compound & theory & remark & adatom binding energy at the foot of the step, relative to the free atom (negative if bound) [eV] \\
\hline
single ruthenium adatom at a close-packed step of Pt(100) & RPBE & the same calculation in r2SCAN+rVV10 missed its lab check on metal adatoms & -4.947 \\
a single Ag adatom at an A step (with a square microfacet) of Pd(111) & RPBE & the same calculation in r2SCAN+rVV10 missed its lab check on metal adatoms; the slab's magnetism may be an artefact & -2.344 \\
isolated Bi adatom at the B-type step (triangular microfacet) on Au(111) & r2SCAN+rVV10 & this method missed its lab check on metal adatoms & -3.466 \\